DFT-r2SCAN predicts that Al-terminated θ-CuAl2(001) with one adsorbed H atom per cell (144 Å² surface cell) has a mean Al-H bond length between added atoms and substrate of 1.76 Å.